Simulation summary

Compound	Space group	System	Theory	Remark	Result
neutral N atom interacting with a neutral Ne atom in vacuum	-	collision: head-on, energy: CM frame, electronic state: lowest found	scalar-relativistic r²SCAN	not checked against measurements	turning-point distance for a collision energy of 1 eV 1.857 Å; turning-point distance for a collision energy of 3 eV 1.575 Å; turning-point distance for a collision energy of 10 eV 1.106 Å; turning-point distance for a collision energy of 30 eV 0.837 Å; turning-point distance for a collision energy of 100 eV 0.612 Å; turning-point distance for a collision energy of 300 eV 0.436 Å
MnP-type NiSi	Pnma	B migration by the vacancy mechanism, path: the lowest for long-range travel along one line, on Si's site, paired with a vacancy of Si	PBEsol	not checked against measurements	activation energy for migration 0.97 eV
atomic I adsorbed on Si-terminated C54-TiSi2(111) precovered with 17.6 Ti per nm²	-	lateral cell area: 1.36 nm²	r²SCAN+rVV10//rev-vdW-DF2	the same calculation in rev-vdW-DF2 missed its lab check on clean surfaces; the program warned about an electronic state	ΔE_ads (negative for stable adsorption) -4.18 eV; ΔΔE_ads vs. clean surface (positive = weaker binding) -1.73 eV
the reaction TaI* → Ta* + I* on Si-terminated TaSi2(10-12)	-	-	optB88-vdW//rev-vdW-DF2	this method puts whole depositions too far uphill; the surface itself rearranges	reaction energy with each species adsorbed separately 1.02 eV
Cp adsorbed on W(110)	-	-	rev-vdW-DF2	-	minimum adsorbate–surface C–W distance 2.22 Å; longest C-C bond length in the adsorbate 1.52 Å
neutral Ni atom interacting with a neutral Se atom in vacuum	-	most stable electronic state found within the spin-unrestricted approach	scalar-relativistic r²SCAN	-	total spin squared ⟨S²⟩ at an interatomic distance of 2 Å 2.01
gaseous RhH(OAc)2⁻	-	anion of: bis(acetato)hydridorhodium	ωB97M-V//ωB97X-D3(BJ)	-	2S+1 (ground state) 2
Cu	Fm-3m	vanadium (V, which isn't a vacancy) on Cu's site next to a vacancy of Cu, in the lowest form on its migration path	RPBE	the same calculation in PBEsol missed its lab check	relaxation volume ΔV_rel -0.6 Å³
HfZrO4	Pc	vacancy of O next to a vacancy of Zr, polar orthorhombic phase, Hf and Zr in alternate (001) planes, charge -1, spin 1/2, on the O site with 1 Hf and 2 Zr at a mean 2.11 Å, about C1 symmetry, nucleus: Zr with 8 O at 2.04 to 2.73 Å, 2.73 Å from the atom with the most spin	PBEsol on HSE06 geometries	this charge is never the stable one; the isotropic part lacks core polarization	⁹¹Zr dipolar hyperfine term T (A∥ = a_iso + 2T) 0.07 MHz
ZnF2(110) with a single ZnF2 unit added	-	reaction Zn(CH3)* + F* + CH4(g) → Zn(CH3)2* + HF(g) at the added Zn atom (originally bonded to 5 F), A = 1.65 nm² per surface cell	ωB97M-V//r²SCAN+rVV10	not checked against measurements; a state may be metastable	ΔE_uptake of the ligand 1.89 eV
sinoite (disilicon dinitride oxide)	-	zinc-for-silicon substitution, charge 0, spin 1, about C1 symmetry, nucleus: N with 2 Si at 1.73 to 1.74 Å and 1 Zn at 1.99 Å, with the most spin, mean of 2 alike	HSE06	-	isotropic ¹⁴N hfcc 13.2 MHz; dipolar hyperfine coupling T of ¹⁴N (A∥ = A_iso + 2T) 18.5 MHz; ¹⁴N nuclear quadrupole coupling constant 4.86 MHz; asymmetry of the EFG tensor 0.40; local spin population from Voronoi analysis 0.796 electrons; s contribution to the site's PAW-sphere spin magnetisation 0.019 electrons
low-density non-crystalline InGaZnO4 (mass density 4.75 g/cm³)	-	O atom (bonded to 3 In and 1 Ga; 3.97 Å from the defect) at an O vacancy (charge 0; the missing O was bonded to 3 In and 1 Ga; nearest metals In at 2.0 Å, Ga at 2.0 Å, In at 2.2 Å, In at 2.5 Å and Zn at 3.5 Å)	r2SCAN	such values missed their lab check; a learned potential made the glass	¹⁷O quadrupolar coupling constant C_Q 1.88 MHz; asymmetry η_Q of the quadrupole coupling tensor 0.22
exchange reaction IrCl3(g) + Si2H6(g) → IrHCl2(g) + SiH3SiH2Cl(g)	-	-	transition-state theory with Eckart tunneling on PBE0-D3(BJ)//ωB97X-D3(BJ)	not checked against measurements; in ωB97M-V at 300 °C it's limited by collisions, so only an upper bound; overstated, as the saddle lies below the reactants; strong spin-orbit coupling is left out	log10(k_∞/cm³ molecule⁻¹ s⁻¹) at 100 °C -9.5; log10(k_∞/cm³ molecule⁻¹ s⁻¹) at 200 °C -9.5; log10(k_∞/cm³ molecule⁻¹ s⁻¹) at 300 °C -9.4; log10(k_∞/cm³ molecule⁻¹ s⁻¹) at 400 °C -9.4
SiO2 on 3C-SiC(001)	-	mean line of the regular Si atoms inside the amorphous SiO2 in a stack	PBEsol ΔSCF on HSE06 geometries	one small model of the interface; includes this model's interface dipole	core-level Si 2p binding energy (from the valence band maximum of 3C-SiC, calibrated to one measured line) 102.10 eV
gaseous Mo(CO)5(PMe3)	-	name: pentacarbonyl(trimethylphosphine)molybdenum	ωB97X-D3(BJ)	-	shortest central atom–ligand distance d(Mo–C) 2.023 Å; maximum centre-to-ligand Mo–C distance 2.043 Å; d(Mo–P) 2.461 Å; smallest ∠(C–Mo–C) 90 degrees; maximum C–Mo–C valence angle 178 degrees; smallest angle between Mo–C and Mo–P bonds at the same Mo atom 87 degrees
polar orthorhombic (Pca21) HfO2 with Y on 6.25% of the cation sites and Ta on 6.25% of the cation sites	-	Hf28Y2Ta2O64 SQS (one configuration), (001) film, in-plane strain 0% biaxial, single domain, long axis labelled 1, polarization axis labelled 3 with its sense taken from the fluorite parent	PBEsol	not checked against measurements	33 component of the piezoelectric stress tensor e -1.36 C m⁻²; 31 component of the piezoelectric stress tensor e -1.59 C m⁻²; 32 component of the piezoelectric stress tensor e -1.40 C m⁻²; 15 component of the piezoelectric stress tensor e -0.22 C m⁻²; 24 component of the piezoelectric stress tensor e 0.71 C m⁻²